Relaxed structures from a DFT study of Mn substituting for Ti at the coincidence interface of C54 TiSi2(001) with Ti-terminated TiN(111)

They can include metastable forms and reference structures, such as a clean host or a free molecule. Learned potentials proposed many of the starting structures, and made any amorphous part.

A slab (MnN57Si84Ti117, net moment 8.1 μB), relaxed in r2SCAN with the first 59 atoms held:
259
Lattice="11.873 4.1324 0 2.3153 12.3972 0 0 0 33.44" pbc="T T F"
N 5.993 2.881 12.629
N 10.833 10.036 12.637
N 9.554 12.662 12.638
N 11.152 15.067 12.637
N 1.489 0.721 12.671
N 3.136 3.07 12.661
N 10.489 5.062 12.72
N 7.623 5.269 12.656
N 4.684 5.479 12.679
N 1.853 5.725 12.714
N 12.097 7.457 12.729
N 9.222 7.666 12.7
N 6.315 7.886 12.724
N 3.45 8.088 12.681
N 7.937 10.29 12.687
N 5.061 10.464 12.736
N 2.166 10.709 12.698
N 12.441 12.46 12.67
N 6.671 12.865 12.661
Ti 6.109 4.567 13.722
Ti 10.93 11.698 13.731
Ti 4.564 2.109 13.843
Ti 7.717 6.919 13.849
Ti 9.324 9.356 13.83
Ti 5.141 12.143 13.834
Ti 1.655 2.391 13.873
Ti 8.968 4.285 13.901
Ti 3.227 4.673 13.916
Ti 4.81 7.104 13.888
Ti 1.941 7.447 13.91
Ti 12.232 9.164 13.885
Ti 3.497 9.743 13.884
Ti 8.077 11.992 13.892
Ti 2.341 12.381 13.874
Ti 12.467 14.15 13.855
Ti 9.672 14.332 13.866
Ti 10.572 6.721 13.986
Ti 6.492 9.552 13.988
Si 6.182 6.657 16.047
Si 10.833 9.557 16.049
Si 13.532 13.508 16.039
Si 8.488 13.602 16.032
Si 1.203 1.204 16.094
Si 3.486 2.709 16.054
Si 8.522 5.519 16.061
Si 8.543 10.79 16.062
Si 3.856 11.013 16.078
Si 10.798 15.091 16.07
Ti 6.071 3.892 16.218
Si 3.765 5.577 16.19
Si 1.316 6.602 16.196
Ti 10.915 12.4 16.217
Ti 1.279 3.96 16.28
Ti 10.782 3.991 16.3
Ti 3.899 8.213 16.301
Ti 8.494 8.15 16.286
Ti 6.212 12.269 16.264
Si 6.184 9.599 16.443
Si 10.831 6.714 16.457
Ti 4.488 2.155 6.504
Ti 1.608 2.373 6.51
Ti 8.99 4.333 6.506
Ti 6.106 4.551 6.503
Ti 3.222 4.767 6.507
Ti 10.603 6.722 6.513
Ti 7.723 6.941 6.51
Ti 4.84 7.161 6.512
Ti 1.958 7.377 6.51
Ti 12.215 9.114 6.511
Ti 9.335 9.328 6.511
Ti 6.455 9.548 6.514
Ti 3.575 9.77 6.515
Ti 10.95 11.723 6.502
Ti 8.069 11.939 6.505
Ti 5.189 12.158 6.512
Ti 2.312 12.38 6.511
Ti 12.569 14.119 6.505
Ti 9.687 14.336 6.499
N 2.988 1.429 7.669
N 7.487 3.607 7.662
N 4.602 3.824 7.662
N 1.723 4.041 7.671
N 11.983 5.781 7.675
N 9.105 5.998 7.674
N 6.219 6.217 7.67
N 3.337 6.436 7.67
N 10.717 8.386 7.674
N 7.835 8.604 7.674
N 4.955 8.823 7.676
N 2.077 9.044 7.673
N 12.332 10.782 7.668
N 9.449 10.995 7.667
N 6.569 11.213 7.671
N 3.691 11.435 7.677
N 11.066 13.393 7.661
N 8.183 13.608 7.662
N 12.685 15.787 7.67
Ti 1.488 0.704 8.904
Ti 5.984 2.88 8.884
Ti 3.102 3.097 8.897
Ti 10.485 5.057 8.91
Ti 7.602 5.276 8.893
Ti 4.717 5.49 8.892
Ti 1.841 5.707 8.904
Ti 12.099 7.447 8.909
Ti 9.216 7.665 8.908
Ti 6.334 7.882 8.91
Ti 3.455 8.1 8.91
Ti 10.832 10.054 8.895
Ti 7.947 10.27 8.903
Ti 5.069 10.488 8.909
Ti 2.19 10.711 8.903
Ti 12.447 12.45 8.89
Ti 9.564 12.664 8.885
Ti 6.682 12.879 8.895
Ti 11.183 15.062 8.893
N 4.486 2.151 10.164
N 1.604 2.374 10.187
N 8.989 4.336 10.173
N 6.1 4.553 10.16
N 3.214 4.766 10.177
N 10.604 6.72 10.19
N 7.723 6.94 10.186
N 4.831 7.161 10.185
N 1.955 7.378 10.178
N 12.216 9.111 10.184
N 9.33 9.321 10.183
N 6.448 9.542 10.194
N 3.571 9.765 10.191
N 10.947 11.72 10.165
N 8.058 11.936 10.171
N 5.184 12.152 10.183
N 12.565 14.125 10.172
N 9.678 14.332 10.156
N 14.18 16.515 10.19
Ti 7.493 3.609 11.425
Ti 4.593 3.826 11.432
Ti 6.208 6.224 11.443
Ti 12.336 10.777 11.444
Ti 9.438 10.984 11.431
Ti 11.062 13.397 11.428
Ti 8.186 13.605 11.437
Ti 2.983 1.427 11.451
Ti 1.724 4.044 11.482
Ti 11.985 5.787 11.489
Ti 9.107 5.997 11.475
Ti 3.337 6.426 11.472
Ti 10.722 8.378 11.472
Ti 7.82 8.6 11.484
Ti 4.952 8.828 11.498
Ti 2.057 9.044 11.457
Ti 6.563 11.204 11.478
Ti 3.681 11.436 11.461
Ti 12.684 15.79 11.474
Ti 4.927 1.938 18.238
Ti 12.065 14.34 18.24
Si 7.363 3.341 18.295
Si 2.591 3.357 18.334
Si 4.878 4.69 18.31
Ti 7.315 6.077 18.321
Si 2.536 8.792 18.342
Ti 9.694 10.214 18.316
Si 2.575 11.581 18.321
Si 12.123 11.608 18.313
Si 9.618 12.947 18.294
Si 4.856 12.956 18.3
Si 9.642 4.722 18.38
Ti 2.562 6.078 18.391
Ti 12.093 6.054 18.411
Si 4.996 7.461 18.411
Si 9.687 7.479 18.426
Si 7.313 8.817 18.428
Si 12.013 8.824 18.387
Ti 4.901 10.224 18.411
Si 7.357 11.559 18.368
Si 4.992 3.317 20.436
Si 12.06 15.716 20.449
Si 0.173 0.519 20.483
Ti 2.583 1.937 20.465
Si 2.536 4.679 20.493
Si 7.271 4.666 20.466
Ti 4.927 6.056 20.502
Ti 9.675 6.073 20.515
Si 7.332 7.45 20.519
Si 2.594 7.47 20.512
Si 12.081 7.476 20.483
Si 4.899 8.807 20.524
Si 9.642 8.847 20.508
Ti 2.557 10.2 20.485
Ti 7.305 10.217 20.533
Ti 12.052 10.234 20.491
Si 4.971 11.625 20.504
Si 9.725 11.625 20.476
Si 7.247 12.956 20.454
Si 11.999 12.963 20.455
Ti 9.662 14.336 20.451
Si 1.361 2.631 22.562
Si 6.112 2.608 22.568
Ti 3.772 4.009 22.604
Ti 8.518 4.003 22.599
Si 1.415 5.414 22.585
Si 6.173 5.405 22.594
Si 10.932 5.384 22.571
Ti 6.122 8.149 22.646
Ti 10.884 8.161 22.595
Si 6.058 10.898 22.645
Si 10.814 10.887 22.638
Ti 3.707 12.256 22.597
Ti 8.469 12.268 22.611
Ti 13.225 12.279 22.624
Si 6.125 13.654 22.623
Si 10.874 13.659 22.63
Si 13.176 15.001 22.576
Si 3.72 6.764 22.659
Si 8.474 6.763 22.659
Si 3.768 9.53 22.656
Si 8.524 9.519 22.653
Si 1.436 1.286 24.657
Ti 1.396 4.01 24.691
Ti 6.135 4.003 24.7
Ti 10.88 4.007 24.69
Si 1.387 6.731 24.746
Si 10.839 6.734 24.66
Si 8.45 13.68 24.733
Si 13.202 13.687 24.742
Si 3.7 2.638 24.755
Si 3.817 5.375 24.779
Si 8.573 5.372 24.767
Si 6.149 6.731 24.758
Ti 8.517 8.146 24.847
Si 6.105 9.542 24.776
Si 10.947 9.493 24.767
Si 3.654 10.928 24.772
Si 8.492 10.884 24.76
Ti 6.076 12.275 24.832
Ti 10.851 12.269 24.84
Si 10.767 15.035 24.767
Ti 3.746 8.149 24.858
Mn 12.077 6.075 26.463
Ti 4.831 1.923 26.871
Si 2.36 3.199 26.946
Si 7.212 3.363 26.936
Si 5.053 4.634 26.941
Ti 2.572 5.966 26.888
Ti 7.446 6.078 26.884
Si 5.112 7.275 26.901
Si 9.967 7.327 26.893
Si 7.085 8.918 26.914
Si 2.347 8.965 26.874
Ti 9.747 10.121 26.856
Ti 4.851 10.307 26.868
Si 7.501 11.489 26.903
Si 12.26 11.514 26.878
Si 4.627 13.086 26.891
Si 9.473 13.116 26.878
Ti 12.007 14.457 26.881
Si 9.928 4.82 26.951
Si 12.089 8.556 26.966
Si 2.505 11.851 26.963

A slab (MnN57Si84Ti117, net moment 8.2 μB), relaxed in r2SCAN with the first 59 atoms held:
259
Lattice="11.873 4.1324 0 2.3153 12.3972 0 0 0 33.44" pbc="T T F"
N 5.993 2.881 12.629
N 10.833 10.036 12.637
N 9.554 12.662 12.638
N 11.152 15.067 12.637
N 1.489 0.721 12.671
N 3.136 3.07 12.661
N 10.489 5.062 12.72
N 7.623 5.269 12.656
N 4.684 5.479 12.679
N 1.853 5.725 12.714
N 12.097 7.457 12.729
N 9.222 7.666 12.7
N 6.315 7.886 12.724
N 3.45 8.088 12.681
N 7.937 10.29 12.687
N 5.061 10.464 12.736
N 2.166 10.709 12.698
N 12.441 12.46 12.67
N 6.671 12.865 12.661
Ti 6.109 4.567 13.722
Ti 10.93 11.698 13.731
Ti 4.564 2.109 13.843
Ti 7.717 6.919 13.849
Ti 9.324 9.356 13.83
Ti 5.141 12.143 13.834
Ti 1.655 2.391 13.873
Ti 8.968 4.285 13.901
Ti 3.227 4.673 13.916
Ti 4.81 7.104 13.888
Ti 1.941 7.447 13.91
Ti 12.232 9.164 13.885
Ti 3.497 9.743 13.884
Ti 8.077 11.992 13.892
Ti 2.341 12.381 13.874
Ti 12.467 14.15 13.855
Ti 9.672 14.332 13.866
Ti 10.572 6.721 13.986
Ti 6.492 9.552 13.988
Si 6.182 6.657 16.047
Si 10.833 9.557 16.049
Si 13.532 13.508 16.039
Si 8.488 13.602 16.032
Si 1.203 1.204 16.094
Si 3.486 2.709 16.054
Si 8.522 5.519 16.061
Si 8.543 10.79 16.062
Si 3.856 11.013 16.078
Si 10.798 15.091 16.07
Ti 6.071 3.892 16.218
Si 3.765 5.577 16.19
Si 1.316 6.602 16.196
Ti 10.915 12.4 16.217
Ti 1.279 3.96 16.28
Ti 10.782 3.991 16.3
Ti 3.899 8.213 16.301
Ti 8.494 8.15 16.286
Ti 6.212 12.269 16.264
Si 6.184 9.599 16.443
Si 10.831 6.714 16.457
Ti 4.488 2.155 6.505
Ti 1.608 2.373 6.511
Ti 8.99 4.333 6.507
Ti 6.106 4.551 6.503
Ti 3.222 4.768 6.507
Ti 10.603 6.722 6.513
Ti 7.722 6.941 6.51
Ti 4.84 7.161 6.513
Ti 1.958 7.377 6.51
Ti 12.215 9.114 6.511
Ti 9.335 9.329 6.511
Ti 6.455 9.549 6.515
Ti 3.575 9.77 6.515
Ti 10.95 11.723 6.503
Ti 8.069 11.939 6.506
Ti 5.188 12.158 6.513
Ti 2.312 12.38 6.511
Ti 12.569 14.12 6.505
Ti 9.687 14.336 6.499
N 2.988 1.429 7.669
N 7.487 3.607 7.662
N 4.602 3.824 7.663
N 1.723 4.041 7.671
N 11.983 5.781 7.675
N 9.105 5.998 7.674
N 6.219 6.217 7.67
N 3.337 6.436 7.67
N 10.717 8.387 7.675
N 7.835 8.604 7.675
N 4.955 8.824 7.676
N 2.077 9.044 7.673
N 12.332 10.782 7.669
N 9.449 10.995 7.667
N 6.569 11.213 7.672
N 3.691 11.435 7.677
N 11.066 13.393 7.662
N 8.183 13.608 7.662
N 12.685 15.787 7.67
Ti 1.488 0.704 8.904
Ti 5.985 2.88 8.884
Ti 3.102 3.097 8.898
Ti 10.485 5.057 8.91
Ti 7.602 5.276 8.893
Ti 4.717 5.491 8.893
Ti 1.841 5.707 8.904
Ti 12.099 7.447 8.909
Ti 9.216 7.665 8.909
Ti 6.334 7.882 8.911
Ti 3.455 8.1 8.91
Ti 10.832 10.054 8.895
Ti 7.947 10.27 8.904
Ti 5.069 10.488 8.909
Ti 2.19 10.711 8.903
Ti 12.447 12.45 8.89
Ti 9.565 12.665 8.885
Ti 6.682 12.879 8.896
Ti 11.184 15.062 8.893
N 4.486 2.151 10.164
N 1.604 2.374 10.188
N 8.989 4.336 10.173
N 6.1 4.553 10.16
N 3.214 4.766 10.177
N 10.604 6.72 10.19
N 7.723 6.94 10.186
N 4.831 7.161 10.185
N 1.955 7.378 10.179
N 12.216 9.111 10.185
N 9.331 9.321 10.183
N 6.448 9.542 10.195
N 3.571 9.765 10.191
N 10.947 11.72 10.166
N 8.058 11.936 10.171
N 5.184 12.153 10.183
N 12.565 14.125 10.173
N 9.678 14.332 10.156
N 14.18 16.515 10.19
Ti 7.493 3.609 11.426
Ti 4.593 3.827 11.432
Ti 6.208 6.224 11.443
Ti 12.337 10.778 11.444
Ti 9.438 10.984 11.431
Ti 11.062 13.397 11.428
Ti 8.186 13.605 11.437
Ti 2.983 1.428 11.451
Ti 1.724 4.044 11.482
Ti 11.985 5.788 11.489
Ti 9.107 5.997 11.475
Ti 3.337 6.426 11.472
Ti 10.722 8.378 11.473
Ti 7.82 8.6 11.484
Ti 4.952 8.829 11.498
Ti 2.057 9.044 11.458
Ti 6.563 11.204 11.478
Ti 3.681 11.436 11.461
Ti 12.684 15.79 11.474
Ti 4.93 1.942 18.241
Ti 12.069 14.346 18.233
Si 7.37 3.345 18.294
Si 2.591 3.352 18.34
Si 4.871 4.686 18.312
Ti 7.313 6.072 18.315
Si 2.538 8.799 18.336
Ti 9.693 10.209 18.312
Si 2.581 11.59 18.33
Si 12.116 11.601 18.305
Si 4.855 12.963 18.308
Si 9.621 12.952 18.288
Si 9.636 4.72 18.384
Ti 2.556 6.072 18.388
Ti 12.09 6.053 18.43
Si 4.997 7.454 18.399
Si 9.683 7.468 18.428
Si 7.317 8.815 18.42
Si 12.007 8.812 18.393
Ti 4.904 10.232 18.409
Si 7.357 11.561 18.361
Si 4.991 3.325 20.448
Si 12.001 12.97 20.426
Ti 9.649 14.346 20.447
Si 0.167 0.515 20.527
Ti 2.573 1.944 20.485
Si 2.533 4.678 20.501
Si 7.271 4.665 20.466
Ti 4.939 6.056 20.5
Ti 9.697 6.062 20.53
Si 7.34 7.443 20.498
Si 2.596 7.471 20.485
Si 12.096 7.475 20.517
Si 4.901 8.804 20.497
Si 9.664 8.839 20.503
Ti 2.546 10.199 20.488
Ti 7.302 10.218 20.516
Ti 12.068 10.231 20.486
Si 4.958 11.634 20.51
Si 9.717 11.626 20.451
Si 7.239 12.961 20.451
Si 12.068 15.718 20.452
Si 1.354 2.618 22.63
Si 6.113 2.625 22.613
Ti 3.768 4.019 22.616
Ti 8.523 4.009 22.598
Si 1.413 5.395 22.626
Si 6.163 5.384 22.625
Si 8.466 6.745 22.609
Si 3.699 6.757 22.607
Ti 10.864 8.133 22.63
Ti 6.125 8.15 22.61
Si 3.78 9.528 22.616
Si 8.523 9.529 22.606
Si 6.058 10.886 22.636
Si 10.822 10.888 22.575
Ti 3.724 12.259 22.648
Ti 8.484 12.287 22.594
Ti 13.221 12.271 22.581
Si 6.136 13.667 22.605
Si 10.885 13.676 22.556
Si 13.198 15.029 22.62
Si 10.937 5.391 22.657
Mn 3.737 8.135 24.604
Si 3.747 2.622 24.739
Si 3.699 5.42 24.732
Si 8.481 5.4 24.734
Si 1.287 6.751 24.741
Si 6.047 6.781 24.723
Ti 8.466 8.133 24.732
Si 10.869 9.562 24.737
Si 8.473 10.873 24.732
Ti 10.891 12.289 24.697
Si 13.311 13.627 24.706
Si 8.549 13.651 24.746
Si 10.878 15.006 24.716
Si 1.422 1.269 24.765
Ti 1.358 3.997 24.809
Ti 6.122 4.014 24.825
Ti 10.922 3.999 24.837
Si 10.813 6.766 24.783
Si 6.198 9.543 24.764
Si 3.787 10.855 24.751
Ti 6.122 12.297 24.796
Ti 5.031 1.958 26.829
Ti 7.17 6.061 26.829
Si 4.775 7.535 26.775
Si 2.71 8.759 26.766
Si 7.462 11.597 26.844
Ti 12.186 14.331 26.817
Si 7.554 3.179 26.863
Si 2.769 3.28 26.889
Si 9.495 4.823 26.876
Si 4.737 4.864 26.877
Ti 2.459 6.082 26.862
Ti 12.034 6.08 26.855
Si 9.622 7.482 26.945
Si 7.309 8.742 26.916
Si 11.878 8.867 26.851
Ti 5.023 10.213 26.893
Ti 9.658 10.207 26.913
Si 2.747 11.426 26.885
Si 12.003 11.646 26.903
Si 9.752 12.925 26.924
Si 4.744 13.001 26.906
